Relaxed structures from a DFT study of Mo substituting for Ni at the Σ5 (310)[001] symmetric tilt grain boundary in fluorite NiSi2

They can include metastable forms and reference structures, such as a clean host or a free molecule. Learned potentials proposed many of the starting structures, and made any amorphous part.

A periodic cell (MoNi55Si112), relaxed in r2SCAN with the first 26 atoms held:
168
Lattice="5.3861 8.5162 0 -5.3861 8.5162 0 0 0 24.5604" pbc="T T T"
Ni -2.555 5.174 0.981
Ni 2.831 5.174 0.981
Si -3.897 9 1.099
Si 1.489 9.001 1.099
Si -1.43 9.138 1.162
Si 3.956 9.138 1.162
Ni 0.074 2.162 1.95
Ni 0.074 10.678 1.95
Ni -0.148 6.167 22.592
Ni -0.148 14.683 22.592
Si -3.992 10.443 22.722
Si 1.394 10.443 22.722
Si -1.388 10.543 22.737
Si 3.998 10.544 22.737
Si -1.474 4.523 23.595
Si -1.474 13.039 23.595
Si 1.407 4.787 23.678
Ni -2.56 8.873 23.684
Ni 2.826 8.874 23.684
Si 1.407 13.303 23.678
Ni -4.142 7.049 24.383
Si -1.248 7.027 24.362
Ni 1.244 7.049 24.383
Si 4.138 7.027 24.362
Si 0.133 2.947 24.469
Si 0.133 11.463 24.469
Si -3.959 6.643 2.032
Si 1.433 6.647 2.029
Si -1.31 6.67 2.14
Si 4.084 6.661 2.144
Si -1.299 3.992 2.633
Si 1.464 4.003 2.633
Si -1.296 12.509 2.627
Si 1.462 12.517 2.639
Ni -2.624 8.317 3.025
Ni 2.778 8.317 3.02
Ni 0.077 5.726 3.648
Si -3.986 10.021 3.697
Si -1.259 10.027 3.71
Si 1.406 10.016 3.69
Si 4.132 10.029 3.717
Ni 0.079 14.233 3.663
Ni -2.619 11.734 4.496
Ni 2.759 11.727 4.508
Si -4 7.427 4.591
Si -1.257 7.434 4.622
Si 1.397 7.425 4.579
Si 4.138 7.44 4.626
Si -1.286 4.884 5.313
Si 1.421 4.88 5.314
Si -1.279 13.393 5.337
Si 1.417 13.387 5.339
Ni 0.08 9.139 5.426
Ni 0.076 0.636 5.452
Si -1.311 2.323 6.221
Si 1.452 2.331 6.208
Si -1.286 10.841 6.196
Si 1.432 10.839 6.214
Ni -2.642 6.563 6.262
Ni 2.754 6.569 6.256
Ni 0.063 4.028 6.998
Ni 0.065 12.524 7.038
Si -3.966 8.28 7.113
Si -1.282 8.274 7.099
Si 1.405 8.27 7.1
Si 4.092 8.287 7.125
Si -1.274 5.7 7.899
Si 1.383 5.711 7.893
Ni -2.578 9.967 7.921
Si -1.279 14.208 7.901
Si 1.394 14.21 7.916
Ni 2.736 9.96 7.957
Si 1.419 3.147 8.677
Si -1.279 3.162 8.701
Ni 0.028 7.407 8.761
Si -1.248 11.657 8.781
Si 1.399 11.68 8.763
Ni 0.043 15.918 8.769
Ni 2.738 4.821 9.538
Ni -2.603 4.84 9.563
Si -3.951 9.105 9.609
Si 1.345 9.117 9.643
Si 4.058 9.121 9.773
Si -1.289 9.172 9.791
Ni 0.114 2.334 10.293
Si 1.352 6.498 10.436
Si -3.914 6.576 10.425
Si 3.95 6.584 10.387
Si -1.357 6.626 10.457
Ni 0.123 10.911 10.516
Si 1.404 3.961 11.293
Si -1.552 12.357 11.304
Si 1.58 12.583 11.317
Si -1.361 3.75 11.379
Ni 2.562 8.124 11.369
Ni -2.717 8.247 11.396
Si 1.586 10.084 12.041
Si -4.231 9.964 12.092
Ni 4.062 9.986 12.074
Si -0.045 14.363 12.091
Si -0.096 5.58 12.21
Ni -2.859 11.847 13.215
Mo -0.019 12.125 13.221
Ni 2.718 11.881 13.294
Si -3.883 7.9 13.437
Si 1.415 7.947 13.437
Si -1.425 8.025 13.396
Si 3.882 7.995 13.361
Si -1.433 10.258 14.183
Ni -0.035 14.881 14.212
Ni -0.035 6.349 14.253
Si 4.019 10.338 14.316
Si 1.393 10.319 14.416
Si -4.041 10.362 14.417
Si -1.38 4.515 14.948
Si 1.302 4.514 14.908
Si -1.551 13.074 14.944
Si 1.448 13.091 14.971
Ni -2.776 8.717 15.324
Ni 2.658 8.697 15.315
Ni -0.042 2.785 15.94
Ni -0.055 11.274 15.892
Si -4.126 7.014 16.003
Si -1.382 7.033 15.974
Si 1.273 7.019 16.009
Si 4.016 7.001 15.969
Ni -2.741 5.319 16.784
Ni 2.636 5.307 16.782
Si -1.379 9.621 16.843
Si -4.118 9.598 16.919
Si 1.265 9.594 16.891
Si 4.011 9.614 16.874
Si -1.409 3.638 17.599
Si 1.306 3.635 17.609
Si -1.398 12.14 17.58
Si 1.287 12.148 17.584
Ni -0.074 7.898 17.718
Ni -0.079 16.404 17.716
Si -1.432 6.208 18.504
Si 1.294 6.203 18.495
Ni -2.731 10.472 18.544
Ni 2.639 10.477 18.536
Si -1.44 14.71 18.497
Si 1.295 14.712 18.494
Ni -0.062 4.496 19.265
Ni -0.064 13.005 19.264
Si -4.104 8.767 19.39
Si -1.404 8.766 19.398
Si 1.28 8.77 19.394
Si 3.976 8.766 19.392
Si -1.391 2.828 20.193
Si 1.284 2.832 20.19
Ni -2.791 7.08 20.207
Ni 2.596 7.082 20.207
Si -1.385 11.34 20.199
Si 1.278 11.345 20.192
Ni -0.033 1.13 21.049
Si -1.432 5.359 20.968
Si 1.257 5.356 20.998
Si -1.429 13.874 20.963
Si 1.254 13.871 20.994
Ni -0.03 9.64 21.058
Ni -2.767 12.219 21.836
Ni 2.618 12.218 21.835
Si -1.412 7.946 21.88
Si 3.976 7.948 21.879
Si -4.073 7.906 22.084
Si 1.315 7.905 22.087

A periodic cell (MoNi55Si112), relaxed in r2SCAN with the first 26 atoms held:
168
Lattice="5.3861 8.5162 0 -5.3861 8.5162 0 0 0 24.5604" pbc="T T T"
Ni -2.555 5.174 0.981
Ni 2.831 5.174 0.981
Si -3.897 9 1.099
Si 1.489 9.001 1.099
Si -1.43 9.138 1.162
Si 3.956 9.138 1.162
Ni 0.074 2.162 1.95
Ni 0.074 10.678 1.95
Ni -0.148 6.167 22.592
Ni -0.148 14.683 22.592
Si -3.992 10.443 22.722
Si 1.394 10.443 22.722
Si -1.388 10.543 22.737
Si 3.998 10.544 22.737
Si -1.474 4.523 23.595
Si -1.474 13.039 23.595
Si 1.407 4.787 23.678
Ni -2.56 8.873 23.684
Ni 2.826 8.874 23.684
Si 1.407 13.303 23.678
Ni -4.142 7.049 24.383
Si -1.248 7.027 24.362
Ni 1.244 7.049 24.383
Si 4.138 7.027 24.362
Si 0.133 2.947 24.469
Si 0.133 11.463 24.469
Si -3.951 6.645 2.026
Si 1.434 6.643 2.026
Si -1.298 6.661 2.136
Si 4.091 6.658 2.134
Si -1.292 3.987 2.623
Si 1.47 3.993 2.631
Si -1.294 12.503 2.625
Si 1.47 12.508 2.629
Ni -2.607 8.307 3.018
Ni 2.782 8.31 3.01
Ni 0.084 5.711 3.642
Ni 0.088 14.226 3.642
Si -3.971 10.007 3.682
Si -1.247 10.012 3.708
Si 1.413 10.004 3.68
Si 4.145 10.007 3.71
Ni -2.612 11.716 4.493
Ni 2.777 11.709 4.485
Si -3.975 7.4 4.577
Si -1.245 7.419 4.619
Si 1.405 7.409 4.564
Si 4.148 7.428 4.608
Si -1.275 4.862 5.306
Si 1.43 4.863 5.308
Si -1.269 13.382 5.307
Si 1.441 13.376 5.303
Ni 0.105 0.601 5.422
Ni 0.097 9.118 5.417
Si -1.274 2.296 6.186
Ni 2.763 6.553 6.229
Si -3.928 10.814 6.191
Si -1.272 10.813 6.185
Si 1.462 10.812 6.187
Ni -2.623 6.536 6.257
Ni 0.072 4.001 6.978
Ni 0.096 12.514 6.97
Si -3.96 8.24 7.105
Si -1.258 8.242 7.096
Si 1.419 8.242 7.094
Si 4.133 8.24 7.095
Si -1.269 5.662 7.911
Si 1.397 5.683 7.867
Ni -2.578 9.92 7.907
Ni 2.806 9.917 7.892
Si -1.251 14.184 7.857
Si 1.413 14.182 7.913
Si 1.436 3.113 8.641
Si -1.263 3.134 8.69
Si -1.231 11.639 8.67
Si 1.468 11.648 8.656
Ni 0.043 7.364 8.766
Ni 0.047 15.866 8.768
Ni 2.784 4.796 9.462
Ni -2.609 4.792 9.568
Si -3.95 9.041 9.595
Si 1.44 9.048 9.577
Si -1.294 9.095 9.793
Si 4.069 9.068 9.78
Ni 0.128 2.277 10.254
Ni 0.191 10.834 10.27
Si 1.389 6.461 10.431
Si 3.999 6.534 10.427
Si -3.988 6.48 10.466
Si -1.371 6.551 10.466
Si 1.431 3.944 11.112
Si -1.349 12.232 11.231
Si 1.457 12.502 11.322
Si -1.378 3.714 11.374
Ni -2.79 8.128 11.408
Ni 2.578 8.124 11.398
Si -4.04 10.06 12.05
Ni -1.231 9.988 12.058
Si 1.279 9.992 12.062
Ni 4.132 9.982 12.082
Si -0.019 5.497 12.202
Si -0.148 14.071 12.199
Mo -2.81 12.089 13.249
Ni 2.567 11.838 13.25
Si 1.434 7.876 13.439
Si -3.958 7.965 13.438
Si 3.917 8.028 13.377
Si -1.461 8.054 13.381
Ni -0.086 6.36 14.236
Ni -0.032 14.899 14.232
Si -1.399 10.388 14.303
Si 3.976 10.371 14.301
Si -4.094 10.398 14.43
Si 1.288 10.353 14.413
Si -1.466 4.517 14.918
Si 1.308 13.045 14.904
Si 1.236 4.564 15.088
Si -1.385 13.081 15.062
Ni -2.768 8.727 15.304
Ni 2.615 8.708 15.292
Ni -0.122 2.787 15.98
Si -4.115 7.023 16
Si -1.42 7.02 15.972
Si 1.251 7.013 16.003
Si 3.99 7.021 15.973
Ni -0.03 11.316 15.972
Ni -2.769 5.303 16.787
Ni 2.626 5.356 16.88
Si -4.133 9.611 16.902
Si -1.397 9.631 16.858
Si 1.271 9.597 16.915
Si 3.963 9.609 16.881
Si -1.447 3.637 17.636
Si 1.277 3.649 17.614
Si -1.418 12.167 17.61
Si 1.298 12.152 17.636
Ni -0.095 7.902 17.708
Ni -0.088 16.418 17.712
Si -1.448 6.2 18.487
Si 1.278 6.229 18.535
Ni -2.753 10.487 18.548
Si -1.444 14.743 18.542
Si 1.279 14.717 18.485
Ni 2.628 10.462 18.58
Ni -0.076 4.503 19.283
Ni -0.074 13.018 19.287
Si -4.112 8.775 19.385
Si -1.422 8.774 19.39
Si 1.261 8.763 19.399
Si 3.974 8.765 19.406
Si -1.392 2.827 20.205
Si 1.273 2.839 20.198
Ni -2.799 7.084 20.2
Ni 2.584 7.102 20.247
Si -1.4 11.346 20.202
Si 1.264 11.352 20.205
Si -1.443 5.367 20.971
Si 1.252 5.359 21.003
Si -1.443 13.883 20.977
Si 1.256 13.876 21
Ni -0.03 1.128 21.056
Ni -0.047 9.644 21.056
Ni -2.772 12.221 21.843
Ni 2.615 12.22 21.841
Si -1.417 7.944 21.878
Si 3.977 7.954 21.891
Si -4.074 7.908 22.085
Si 1.307 7.915 22.097

A periodic cell (MoNi55Si112), relaxed in r2SCAN with the first 26 atoms held:
168
Lattice="5.3861 8.5162 0 -5.3861 8.5162 0 0 0 24.5604" pbc="T T T"
Ni -2.555 5.174 0.981
Ni 2.831 5.174 0.981
Si -3.897 9 1.099
Si 1.489 9.001 1.099
Si -1.43 9.138 1.162
Si 3.956 9.138 1.162
Ni 0.074 2.162 1.95
Ni 0.074 10.678 1.95
Ni -0.148 6.167 22.592
Ni -0.148 14.683 22.592
Si -3.992 10.443 22.722
Si 1.394 10.443 22.722
Si -1.388 10.543 22.737
Si 3.998 10.544 22.737
Si -1.474 4.523 23.595
Si -1.474 13.039 23.595
Si 1.407 4.787 23.678
Ni -2.56 8.873 23.684
Ni 2.826 8.874 23.684
Si 1.407 13.303 23.678
Ni -4.142 7.049 24.383
Si -1.248 7.027 24.362
Ni 1.244 7.049 24.383
Si 4.138 7.027 24.362
Si 0.133 2.947 24.469
Si 0.133 11.463 24.469
Si -3.949 6.644 2.025
Si 1.443 6.647 2.027
Si -1.286 6.652 2.136
Si 4.092 6.661 2.133
Si -1.283 3.993 2.613
Si 1.478 3.99 2.632
Si -1.29 12.504 2.627
Si 1.474 12.514 2.618
Ni -2.599 8.304 3.017
Ni 2.783 8.307 3.016
Ni 0.108 5.702 3.642
Ni 0.088 14.225 3.637
Si -3.962 10.009 3.68
Si -1.241 10.01 3.712
Si 1.422 10.01 3.678
Si 4.148 10.007 3.708
Ni -2.605 11.712 4.503
Ni 2.789 11.723 4.455
Si -3.971 7.397 4.57
Si -1.217 7.419 4.604
Si 1.42 7.405 4.581
Si 4.153 7.425 4.612
Si -1.241 4.845 5.305
Si 1.448 4.866 5.327
Si -1.262 13.386 5.31
Si 1.445 13.368 5.294
Ni 0.112 0.605 5.42
Ni 0.112 9.123 5.422
Si -1.255 2.325 6.163
Ni -2.587 6.513 6.211
Si -3.921 10.814 6.209
Si -1.264 10.812 6.198
Si 1.476 10.832 6.164
Ni 2.782 6.553 6.254
Ni 0.098 3.998 7.008
Ni 0.1 12.513 6.972
Si -3.912 8.227 7.059
Si -1.259 8.237 7.075
Si 1.449 8.267 7.114
Si 4.143 8.255 7.107
Ni 2.829 9.981 7.844
Si -1.255 5.655 7.902
Si 1.423 5.687 7.907
Ni -2.58 9.911 7.905
Si -1.24 14.18 7.893
Si 1.464 14.16 7.873
Si 1.447 3.113 8.694
Ni 0.044 7.37 8.726
Si 1.459 11.648 8.68
Si -1.255 11.653 8.668
Ni 0.141 15.854 8.689
Si -1.21 3.114 8.763
Ni 2.789 4.776 9.52
Ni -2.584 4.787 9.556
Si -3.95 9.041 9.586
Si 1.447 9.112 9.574
Si 4.175 9.105 9.665
Si -1.258 9.103 9.757
Ni 0.11 10.905 10.285
Ni 0.18 2.31 10.397
Si -3.97 6.461 10.445
Si -1.316 6.537 10.418
Si 1.425 6.495 10.423
Si -1.256 15.014 10.381
Si 1.506 4.065 11.315
Si 1.547 12.435 11.319
Ni -2.733 8.092 11.374
Si -1.384 12.336 11.367
Si -1.371 3.67 11.473
Mo 2.748 8.197 11.457
Si -3.635 10.181 11.908
Ni -1.302 10.03 12.072
Si 1.136 10.012 12.091
Si -0.117 5.547 12.211
Si 0.026 14.024 12.236
Ni -0.268 0.984 12.655
Ni -2.762 11.916 13.298
Ni 2.583 11.886 13.337
Si -4.081 7.894 13.383
Si -1.53 8.04 13.374
Si 1.405 7.932 13.523
Si 3.916 7.849 13.593
Si 1.164 1.883 14.305
Ni -0.111 6.362 14.252
Si -1.422 10.384 14.314
Ni -0.022 14.726 14.325
Si 1.306 10.353 14.435
Si 3.938 10.381 14.353
Si 1.286 4.53 14.913
Si -1.481 4.532 14.952
Si -1.447 12.984 14.975
Si 1.321 12.983 15.018
Ni -2.836 8.755 15.243
Ni 2.622 8.714 15.382
Ni -0.093 2.847 15.974
Si -4.12 7.018 16.006
Si -1.458 7.041 15.97
Si 1.232 7.011 16.007
Si 3.992 6.993 15.994
Ni -0.077 11.261 15.98
Ni -2.771 5.325 16.841
Ni 2.611 5.315 16.792
Si -4.157 9.63 16.868
Si -1.44 9.592 16.852
Si 3.989 9.654 16.897
Si 1.245 9.591 16.95
Si 1.272 3.649 17.628
Si -1.429 3.662 17.645
Si -1.436 12.152 17.605
Si 1.272 12.157 17.628
Ni -0.124 7.885 17.715
Ni -0.093 16.427 17.709
Si -1.456 6.198 18.524
Si 1.267 6.201 18.493
Ni -2.768 10.471 18.541
Si -1.457 14.725 18.502
Si 1.268 14.73 18.508
Ni 2.629 10.494 18.578
Ni -0.071 4.502 19.312
Ni -0.093 13.021 19.283
Si -4.121 8.772 19.388
Si -1.435 8.77 19.397
Si 1.255 8.772 19.384
Si 3.965 8.776 19.399
Si -1.396 2.833 20.217
Si 1.27 2.832 20.198
Ni -2.811 7.09 20.224
Ni 2.578 7.093 20.205
Si -1.406 11.341 20.195
Si 1.259 11.361 20.208
Si -1.448 5.368 20.981
Si 1.256 5.361 21.006
Si -1.45 13.885 20.973
Si 1.245 13.873 21
Ni -0.039 1.125 21.059
Ni -0.046 9.645 21.052
Ni -2.772 12.218 21.841
Ni 2.608 12.224 21.849
Si -1.417 7.947 21.883
Si 3.968 7.945 21.879
Si -4.079 7.911 22.092
Si 1.306 7.91 22.086

A periodic cell (MoNi55Si112), relaxed in r2SCAN with the first 26 atoms held:
168
Lattice="5.3861 8.5162 0 -5.3861 8.5162 0 0 0 24.5604" pbc="T T T"
Ni -2.555 5.174 0.981
Ni 2.831 5.174 0.981
Si -3.897 9 1.099
Si 1.489 9.001 1.099
Si -1.43 9.138 1.162
Si 3.956 9.138 1.162
Ni 0.074 2.162 1.95
Ni 0.074 10.678 1.95
Ni -0.148 6.167 22.592
Ni -0.148 14.683 22.592
Si -3.992 10.443 22.722
Si 1.394 10.443 22.722
Si -1.388 10.543 22.737
Si 3.998 10.544 22.737
Si -1.474 4.523 23.595
Si -1.474 13.039 23.595
Si 1.407 4.787 23.678
Ni -2.56 8.873 23.684
Ni 2.826 8.874 23.684
Si 1.407 13.303 23.678
Ni -4.142 7.049 24.383
Si -1.248 7.027 24.362
Ni 1.244 7.049 24.383
Si 4.138 7.027 24.362
Si 0.133 2.947 24.469
Si 0.133 11.463 24.469
Si -3.947 6.65 2.026
Si 1.438 6.65 2.026
Si -1.298 6.666 2.135
Si 4.086 6.667 2.134
Si -1.287 3.996 2.622
Si 1.469 4.001 2.628
Si -1.286 12.512 2.619
Si 1.467 12.518 2.627
Ni -2.604 8.318 3.015
Ni 2.78 8.317 3.015
Ni 0.088 5.725 3.642
Ni 0.086 14.24 3.637
Si -3.964 10.025 3.675
Si -1.245 10.024 3.708
Si 1.418 10.021 3.679
Si 4.136 10.027 3.704
Ni -2.602 11.734 4.485
Ni 2.772 11.734 4.484
Si -3.982 7.421 4.569
Si -1.236 7.443 4.614
Si 1.407 7.422 4.573
Si 4.151 7.442 4.612
Si -1.276 4.886 5.304
Si 1.445 4.884 5.304
Si -1.268 13.406 5.308
Si 1.437 13.402 5.305
Ni 0.105 0.631 5.404
Ni 0.105 9.144 5.419
Si -1.271 2.325 6.178
Si 1.464 2.325 6.184
Ni -2.625 6.57 6.245
Si -1.263 10.848 6.187
Si 1.458 10.848 6.192
Ni 2.769 6.572 6.25
Ni 0.087 4.021 6.96
Ni 0.089 12.555 6.981
Si -3.953 8.285 7.086
Si -1.263 8.276 7.088
Si 1.433 8.276 7.096
Si 4.13 8.285 7.082
Si -1.254 5.687 7.876
Si 1.4 5.696 7.883
Ni -2.57 9.967 7.893
Ni 2.811 9.967 7.894
Si -1.257 14.218 7.9
Si 1.409 14.228 7.903
Si -1.238 3.171 8.682
Si 1.447 3.159 8.654
Ni 0.044 7.388 8.738
Si -1.245 11.693 8.695
Si 1.459 11.688 8.663
Ni 0.055 15.935 8.739
Ni -2.585 4.832 9.524
Ni 2.762 4.824 9.52
Si -3.946 9.107 9.574
Si 1.42 9.089 9.557
Si -1.287 9.138 9.766
Si 4.08 9.136 9.778
Ni 0.158 2.357 10.275
Ni 0.163 10.862 10.264
Si -3.963 6.53 10.417
Si 1.388 6.5 10.428
Si -1.374 6.606 10.421
Si 3.989 6.607 10.392
Si 1.477 3.99 11.283
Si -1.389 12.259 11.34
Si 1.493 12.514 11.257
Si -1.382 3.749 11.358
Ni -2.765 8.211 11.368
Ni 2.548 8.177 11.36
Si 1.315 10.052 12.037
Si -4.159 10.002 12.072
Ni -1.169 10.038 12.113
Ni 4.129 10.007 12.051
Si -0.099 14.103 12.1
Si -0.108 5.581 12.165
Ni -2.866 11.823 13.208
Ni 2.615 11.83 13.208
Si 3.888 8.045 13.314
Si -3.868 7.875 13.428
Si 1.41 7.912 13.409
Si -1.431 8.084 13.369
Ni -0.063 6.34 14.212
Si -1.405 10.448 14.313
Si 3.964 10.353 14.28
Si -4.07 10.335 14.409
Si 1.266 10.428 14.392
Mo -0.089 14.832 14.353
Si -1.437 4.492 14.91
Si 1.276 4.49 14.905
Si 1.399 12.956 14.942
Si -1.558 12.942 14.987
Ni -2.666 8.784 15.309
Ni 2.517 8.773 15.278
Ni -0.08 2.757 15.915
Si -1.381 7.01 15.972
Si 1.232 7.003 15.995
Ni -0.073 11.283 15.99
Si 3.816 7.045 16.073
Si -3.987 7.052 16.068
Ni -2.666 5.273 16.826
Ni 2.502 5.262 16.845
Si 3.96 9.594 16.84
Si -4.118 9.578 16.896
Si -1.365 9.61 16.916
Si 1.226 9.592 16.933
Si -1.387 3.594 17.632
Si 1.227 3.586 17.644
Si -1.445 12.163 17.61
Si 1.297 12.162 17.607
Ni -0.087 7.861 17.742
Ni -0.098 16.421 17.738
Si -1.419 6.166 18.537
Si 1.242 6.164 18.542
Si -1.471 14.697 18.488
Si 1.295 14.702 18.476
Ni -2.759 10.46 18.559
Ni 2.634 10.459 18.552
Ni -0.085 4.443 19.343
Ni -0.076 13.01 19.277
Si -4.123 8.759 19.409
Si -1.422 8.752 19.401
Si 1.275 8.752 19.394
Si 3.968 8.763 19.416
Si -1.413 2.795 20.224
Si 1.279 2.807 20.221
Ni -2.802 7.072 20.212
Ni 2.589 7.071 20.216
Si -1.396 11.339 20.198
Si 1.267 11.347 20.19
Si -1.45 5.35 20.988
Si 1.254 5.341 21.013
Si -1.433 13.872 20.97
Si 1.244 13.866 20.995
Ni -0.038 1.114 21.078
Ni -0.038 9.637 21.051
Ni -2.761 12.214 21.846
Ni 2.599 12.214 21.847
Si -1.417 7.942 21.881
Si 3.967 7.936 21.886
Si -4.076 7.902 22.089
Si 1.309 7.906 22.087

A periodic cell (MoNi55Si112), relaxed in r2SCAN with the first 26 atoms held:
168
Lattice="5.3861 8.5162 0 -5.3861 8.5162 0 0 0 24.5604" pbc="T T T"
Ni -2.555 5.174 0.981
Ni 2.831 5.174 0.981
Si -3.897 9 1.099
Si 1.489 9.001 1.099
Si -1.43 9.138 1.162
Si 3.956 9.138 1.162
Ni 0.074 2.162 1.95
Ni 0.074 10.678 1.95
Ni -0.148 6.167 22.592
Ni -0.148 14.683 22.592
Si -3.992 10.443 22.722
Si 1.394 10.443 22.722
Si -1.388 10.543 22.737
Si 3.998 10.544 22.737
Si -1.474 4.523 23.595
Si -1.474 13.039 23.595
Si 1.407 4.787 23.678
Ni -2.56 8.873 23.684
Ni 2.826 8.874 23.684
Si 1.407 13.303 23.678
Ni -4.142 7.049 24.383
Si -1.248 7.027 24.362
Ni 1.244 7.049 24.383
Si 4.138 7.027 24.362
Si 0.133 2.947 24.469
Si 0.133 11.463 24.469
Si -3.938 6.648 2.028
Si 1.441 6.651 2.032
Si -1.286 6.66 2.138
Si 4.091 6.659 2.135
Si -1.279 4.003 2.627
Si 1.473 4.003 2.643
Si -1.286 12.506 2.627
Si 1.48 12.511 2.623
Ni -2.589 8.311 3.021
Ni 2.786 8.311 3.022
Ni 0.099 14.218 3.624
Ni 0.098 5.727 3.655
Si -3.951 10.021 3.675
Si -1.238 10.027 3.71
Si 1.429 10.025 3.673
Si 4.15 10.015 3.71
Ni -2.601 11.73 4.5
Ni 2.796 11.733 4.479
Si -3.973 7.401 4.565
Si -1.231 7.438 4.638
Si 1.426 7.422 4.602
Si 4.182 7.433 4.602
Si -1.26 4.898 5.33
Si 1.472 4.911 5.325
Si -1.244 13.39 5.308
Si 1.438 13.38 5.309
Ni 0.133 0.62 5.402
Ni 0.116 9.152 5.401
Si -1.19 2.376 6.15
Si 1.454 2.34 6.196
Ni -2.645 6.54 6.249
Ni 2.833 6.565 6.241
Si -1.272 10.819 6.211
Si 1.49 10.836 6.188
Ni 0.128 4.083 6.969
Ni 0.096 12.522 6.986
Si -3.958 8.256 7.11
Si -1.283 8.263 7.078
Si 1.52 8.327 7.095
Si 4.16 8.28 7.084
Ni 2.956 10.067 7.845
Si 1.451 5.74 7.948
Ni -2.638 9.967 7.913
Si -1.259 14.175 7.92
Si 1.412 14.205 7.917
Si -1.241 5.729 7.96
Si 1.423 3.184 8.677
Si -1.191 3.267 8.694
Si -1.221 11.624 8.7
Si 1.453 11.664 8.673
Ni 0.042 15.896 8.788
Mo 0.102 7.601 9.012
Ni 2.838 4.729 9.582
Ni -2.66 4.801 9.591
Si -4.002 9.098 9.616
Si 1.741 9.268 9.559
Si 4.139 9.107 9.804
Si -1.564 9.17 9.949
Ni 0.13 2.365 10.32
Ni 0.163 10.731 10.287
Si -4.033 6.465 10.489
Si 4.003 6.547 10.454
Si 1.458 6.284 10.555
Si -1.517 6.579 10.605
Si 1.435 12.445 11.3
Si -1.453 3.689 11.399
Si 1.481 3.945 11.351
Ni 2.527 8.085 11.42
Si -1.401 12.168 11.391
Ni -2.986 8.165 11.533
Ni -1.289 9.988 12.135
Si 1.213 9.96 12.117
Ni 4.066 9.961 12.085
Si -4.311 9.974 12.154
Si -0.14 14.024 12.208
Si -0.216 5.475 12.27
Ni 2.514 11.825 13.262
Ni -2.845 11.854 13.301
Si 1.394 7.857 13.448
Si -1.534 8.021 13.398
Si 3.879 8.004 13.382
Si -4.029 7.894 13.538
Ni -0.106 6.334 14.271
Si -1.46 10.371 14.344
Si 3.928 10.363 14.308
Ni -0.107 14.823 14.254
Si 1.282 10.345 14.442
Si -4.091 10.356 14.462
Si -1.496 4.498 14.927
Si 1.27 4.51 14.927
Si -1.494 13.011 14.95
Si 1.275 13.011 14.926
Ni -2.79 8.699 15.34
Ni 2.595 8.687 15.299
Ni -0.114 2.782 15.936
Si -4.159 6.984 16.013
Si -1.431 6.999 16.001
Si 1.231 6.991 16.017
Si 3.95 6.987 15.987
Ni -0.096 11.289 15.952
Ni -2.793 5.288 16.794
Ni 2.59 5.286 16.803
Si -4.163 9.592 16.928
Si -1.414 9.6 16.891
Si 1.237 9.577 16.915
Si 3.961 9.596 16.871
Si -1.446 3.627 17.613
Si 1.25 3.621 17.616
Si -1.445 12.144 17.615
Si 1.259 12.137 17.618
Ni -0.105 7.882 17.73
Ni -0.114 16.396 17.717
Si -1.468 6.184 18.498
Si 1.266 6.187 18.503
Si -1.471 14.7 18.502
Si 1.264 14.704 18.498
Ni -2.774 10.464 18.559
Ni 2.615 10.458 18.553
Ni -0.094 4.488 19.285
Ni -0.092 13.004 19.285
Si -4.134 8.753 19.395
Si -1.43 8.762 19.406
Si 1.257 8.755 19.401
Si 3.956 8.758 19.402
Si -1.411 2.817 20.201
Si 1.259 2.833 20.203
Ni -2.81 7.075 20.209
Ni 2.577 7.074 20.214
Si -1.411 11.335 20.204
Si 1.261 11.345 20.198
Si 1.242 5.347 20.999
Si -1.447 5.359 20.974
Si -1.446 13.875 20.976
Si 1.242 13.864 20.998
Ni -0.046 1.124 21.057
Ni -0.046 9.641 21.059
Ni -2.777 12.218 21.843
Ni 2.609 12.217 21.84
Si -1.422 7.94 21.88
Si 3.965 7.941 21.881
Si -4.08 7.907 22.087
Si 1.306 7.908 22.087
